| compound | system | functional | E_mix (reference: ScSb₃Se₄Te₂ and InSb₃Se₄Te₂ sheets of the same type) [meV/atom] |
|---|---|---|---|
| InScSb₆Se₈Te₄ | 2D slab | GGA-PBEsol | 2.624 |